Au (Im-3m), Fe substituting for Au, 1 in 32 by DFT-r2SCAN (remark: doubtful: the run may have ended in a false, metastable or unconverged electronic or spin state) -> electronic density of states near the Fermi level (within about 0.4 eV) 0.318 states/eV per atom, spin polarization near EF -15.28 %, net spin magnetic moment per cell 3.07 Bohr magnetons, maximum local spin moment 3.348 Bohr magnetons
(010) MgS₂Zn surface (Pmc2₁), 13.5-Å-thick slab by sX-LDA (remark: doubtful: it includes the strain energy of another functional's geometry) -> γ_surf 0.7 J/m2